Simulation summary

WC predicts that Ge2Sc2Se5 (P-3m1, No. 164) has a directionally averaged hole effective mass (harmonic mean) of 0.704 m_e.
PBEsol predicts that CdZnIn4O8 (F-43m, No. 216) (remark: doubtful) has a directionally averaged hole effective mass (harmonic mean) of 3.663 m_e.
PBE gives La3Si2N3O4 (Immm, No. 71) a directionally averaged hole effective mass (harmonic mean) of 0.955 m_e.
PBE predicts that HgSO4 (F-43m) (at 8 GPa) has a directionally averaged hole effective mass (harmonic mean) of 4.553 m_e.
PBEsol predicts that HfSnS3Se (P3m1, No. 156) (+2.4% axial strain along [1-100] at fixed cross-section) has a directionally averaged hole effective mass (harmonic mean) of 0.305 m_e.
r²SCAN+D3(BJ) predicts that In3TeSeS (Cm, No. 8) (at 4.5 gigapascals) has a directionally averaged hole effective mass (harmonic mean) of 0.301 m_e.
rVV10 gives WMo3SeTe7 (P3m1, No. 156) ((0001) biaxial strain, ε∥ = +1.5%, ε⊥ = 0) a directionally averaged hole effective mass (harmonic mean) of 1.093 m_e, a strain-induced change in total energy of 5.342 meV/atom and an average in-plane stress (σxx + σyy)/2 (tensile > 0) of 2.138 GPa.
TPSS predicts that Cd2V2O7 (Fd-3m) (on the lattice of Cd2Ta2O7) (remark: doubtful) has a directionally averaged hole effective mass (harmonic mean) of 0.951 m_e.
PBE gives Mg4ZnSe5 (C2/m, No. 12) a directionally averaged hole effective mass (harmonic mean) of 0.528 m_e, a Hill-averaged shear modulus GH of 39.48 GPa, an E_VRH of 97.88 GPa, a Hill-averaged Poisson ratio of 0.240 and an isotropic aggregate VP of 5.064 km/s.
PBE predicts that Mg6ZnS7 (R-3m, No. 166) (+0.75% [0001] uniaxial strain) has a directionally averaged hole effective mass (harmonic mean) of 1.026 m_e, a strain-induced change in total energy of 0.380 meV/atom and a σ (uniaxial, tension positive) of 0.985 GPa.
PBE predicts that Mg2Cd3SeTe4 (Cm, No. 8) (+1.5% [010] uniaxial strain) has a directionally averaged hole effective mass (harmonic mean) of 0.541 m_e, a strain-induced change in total energy of 0.849 meV/atom and a σ (uniaxial, tension positive) of 0.566 GPa.
r2SCAN gives Cd6TeS3Se2 (Cm, No. 8) ((001) biaxial strain, ε∥ = +1%, ε⊥ = 0) (remark: doubtful) a directionally averaged hole effective mass (harmonic mean) of 0.376 m_e.
PBE gives Sn3SiO8 (P3m1, No. 156) a directionally averaged hole effective mass (harmonic mean) of 3.028 m_e.
LDA gives Hf3SnO8 (P-43m) (at 2.5 GPa) a directionally averaged hole effective mass (harmonic mean) of 1.579 m_e.
PBEsol gives PbFCl-type CaFI (remark: doubtful) a directionally averaged hole effective mass (harmonic mean) of 0.811 m_e.
PBEsol gives ScGe2TaO6 (Fm-3m, No. 225) (remark: doubtful) a directionally averaged hole effective mass (harmonic mean) of 1.543 m_e.
PBE+D3(BJ) gives Ga2B4N3P3 (Amm2, No. 38) a directionally averaged hole effective mass (harmonic mean) of 0.640 m_e.
PBE gives K2SnBr3I3 (Fmm2, No. 42) (remark: doubtful) a directionally averaged hole effective mass (harmonic mean) of 0.834 m_e.
PW91 predicts that rutile (titanium dioxide) (+1.5% shear deformation between [100] and [001]) has a directionally averaged hole effective mass (harmonic mean) of 3.256 m_e. Measurements on unstrained TiO2 (anatase, I41/amd) find a hole mass of 0.8 m_e.
PBE predicts that CdZnTe2 (P3m1, No. 156) (-1% (0001) biaxial strain) has a directionally averaged hole effective mass (harmonic mean) of 0.187 m_e, a strain-induced change in total energy of 1.712 meV/atom and an average in-plane stress (σxx + σyy)/2 (tensile > 0) of -0.782 GPa.
PBE predicts that Ta3NbO10 (Pmm2, No. 25) (+3% [001] uniaxial strain) has a directionally averaged hole effective mass (harmonic mean) of 1.942 m_e, a strain-induced change in total energy of 8.874 meV/atom and a σ (uniaxial, tension positive) of 7.166 GPa.
PW91 gives InGaAlAs3 (Imm2) a directionally averaged hole effective mass (harmonic mean) of 0.094 m_e.
LDA predicts that Ga2AlN3 (P3m1) has a directionally averaged hole effective mass (harmonic mean) of 0.496 m_e.
PBE gives TlScTi2S6 (Pmm2) a directionally averaged hole effective mass (harmonic mean) of 0.661 m_e.
GLLB-SC predicts that tetragonal tungsten trioxide (P4/nmm, No. 129) (+1.5% shear deformation between [001] and [110]) (remark: doubtful) has a directionally averaged hole effective mass (harmonic mean) of 1.873 m_e.
LDA gives PbSnSSe (Amm2, No. 38) (-3% [100] uniaxial strain) (remark: doubtful) a directionally averaged hole effective mass (harmonic mean) of 0.148 m_e.
r2SCAN predicts that HfZr3O8 (Amm2, No. 38) (-1% (010) biaxial strain) (remark: doubtful) has a directionally averaged hole effective mass (harmonic mean) of 1.551 m_e.
PBE predicts that La2YLuO6 (P3m1, No. 156) (+1.5% axial strain along [11-20] at fixed cross-section) (remark: doubtful) has a directionally averaged hole effective mass (harmonic mean) of 4.342 m_e.
LDA gives Ge3Si3N8 (R3, No. 146) (+1.6% (0001) biaxial strain) a directionally averaged hole effective mass (harmonic mean) of 1.334 m_e and an average in-plane stress (σxx + σyy)/2 (tensile > 0) of 8.218 GPa.
r2SCAN predicts that NaCl-type potassium bromide has a directionally averaged hole effective mass (harmonic mean) of 1.397 m_e.
r2SCAN gives KH2N (P42/ncm, No. 138) (remark: doubtful) a directionally averaged hole effective mass (harmonic mean) of 4.810 m_e.
LAK gives YScIn2N4 (Cm, No. 8) a directionally averaged hole effective mass (harmonic mean) of 0.607 m_e.